Calculated properties

Calculations on the transition state of the gas-phase protolysis TiF4 + HCl → TiClF3 + HF (singlet path) with ωB97X-D3(BJ) yield an interatomic distance R(Ti-F) of the cleaving bond of 1.98 Å, a Mayer bond order (MBO) of the Ti–F bond being broken of 0.49, an interatomic distance R(H-Cl) of the cleaving bond of 1.53 Å, a Mayer bond order (MBO) of the H–Cl bond being broken of 0.50, a r_Ti–Cl (forming bond) of 2.51 Å and a Ti–Cl Mayer bond order (forming bond) of 0.60. With PBE0-D3(BJ), we obtain for gaseous TiF2 a R(Ti-F), central atom-ligand of 1.790 Å, a q(Ti) of the central atom, IAO of 1.12 e and a net Bader charge on the Ti center of 1.47 e. With ωB97X-D3(BJ), we obtain for gaseous TiF2(NMe2) (name: (dimethylamido)difluorotitanium) a centre-to-ligand Ti–F distance of 1.798 Å, a r(Ti-N) of 1.873 Å, a bond angle ∠(F–Ti–F) of 126 ° and an angle F-Ti-N of 117 °. With PBE0-D3(BJ), we obtain for gaseous TiF3 a R(Ti-F), central atom-ligand of 1.770 Å, a q(Ti) of the central atom, IAO of 1.55 e and a net Bader charge on the Ti center of 2.05 e. With ωB97X-D3(BJ), we obtain for the reaction of TiF4 with SiHCl3 to form Ti(SiCl3)F3 and HF in the gas phase a length of the first reactant's titanium–fluorine bond undergoing reaction of 1.74 Å, a Ti–F Mayer bond order in the first reactant (reacting bond) of 0.98, a Hirshfeld partial charge on the Ti atom of the first reactant of 0.84 e, a H–Si bond length (reacting bond, second reactant) of 1.47 Å and a Mayer's bond order for the reacting hydrogen-silicon bond in the second-listed reactant of 0.94. Calculations on gaseous TiFCl3 (name: trichlorofluorotitanium) with ωB97X-D3(BJ) yield a r(Ti-F) of 1.732 Å, a centre-to-ligand Ti–Cl distance of 2.162 Å, a bond angle ∠(Cl–Ti–Cl) of 110 ° and an angle Cl-Ti-F of 109 °. With ωB97X-D3(BJ), we obtain for the gas-phase protolysis TiF4 + HN(CH3)2 → Ti(N(CH3)2)F3 + HF a length of the first reactant's titanium–fluorine bond undergoing reaction of 1.74 Å, a Ti–F Mayer bond order in the first reactant (reacting bond) of 0.98, a Hirshfeld partial charge on the Ti atom of the first reactant of 0.84 e, a H–N bond length (reacting bond, second reactant) of 1.01 Å and a Mayer's bond order for the reacting hydrogen-nitrogen bond in the second-listed reactant of 0.98. Calculations on gaseous TiF(OH)3⁺ (doublet, cation of: fluorotrihydroxotitanium) with ωB97X-D3(BJ) yield a r(Ti-F) of 1.730 Å, a minimum center–ligand bond length r(Ti–O) of 1.725 Å, a longest Ti–O distance from the central atom to a ligand of 2.108 Å, a smallest F–Ti–O bond angle of 104 °, a largest angle subtended at Ti by F and O of 114 ° and a smallest O–Ti–O bond angle of 101 °. With ωB97X-D3(BJ), we obtain for the gas-phase ligand exchange TiF4 + Al(C2H5)3 → Ti(C2H5)F3 + Al(C2H5)2F a length of the first reactant's titanium–fluorine bond undergoing reaction of 1.74 Å, a Ti–F Mayer bond order in the first reactant (reacting bond) of 0.98, a Hirshfeld partial charge on the Ti atom of the first reactant of 0.84 e, an Al–C bond length (reacting bond, second reactant) of 1.96 Å, a Mayer's bond order for the reacting aluminum-carbon bond in the second-listed reactant of 1.03 and a Hirshfeld charge of the aluminum atom in the second reactant of 0.57 e. Calculations on gaseous TiF4(PMe3) (name: tetrafluoro(trimethylphosphine)titanium) with ωB97X-D3(BJ) yield a centre-to-ligand Ti–F distance of 1.776 Å, a r(Ti-P) of 2.643 Å, a smallest F–Ti–F bond angle of 98 °, a maximum bond angle θ(F-Ti-F) of 118 °, a smallest F–Ti–P bond angle of 82 ° and a largest angle subtended at Ti by F and P of 180 °. With ωB97X-D3(BJ), we obtain for the gas-phase ligand-exchange reaction TiF4 + SiH3N(CH3)2 → Ti(N(CH3)2)F3 + SiH3F a length of the first reactant's titanium–fluorine bond undergoing reaction of 1.74 Å, a Ti–F Mayer bond order in the first reactant (reacting bond) of 0.98, a Hirshfeld partial charge on the Ti atom of the first reactant of 0.84 e, a Si–N bond length (reacting bond, second reactant) of 1.72 Å, a Mayer's bond order for the reacting silicon-nitrogen bond in the second-listed reactant of 1.11 and a Hirshfeld charge of the silicon atom in the second reactant of 0.34 e. Calculations on gaseous TiF(OH)⁻ (doublet, anion of: fluoro(hydroxo)titanium) with ωB97X-D3(BJ) yield a r(Ti-F) of 1.864 Å, a r(Ti-O) of 1.848 Å and an angle F-Ti-O of 177 °. With PBE0-D3(BJ), we obtain for gaseous TiF4(NHMe2) a R(Ti-F), central atom-ligand of 1.769 Å, a R(Ti-N), central atom-ligand of 2.294 Å, a q(Ti) of the central atom, IAO of 1.76 e and a net Bader charge on the Ti center of 2.48 e.